DFT results

PBE gives RuFe3Si4 in R3 (+1% (0001) biaxial strain) a strain energy of 3.006 meV/atom and an average in-plane stress (σxx + σyy)/2 (tensile > 0) of 4.208 GPa.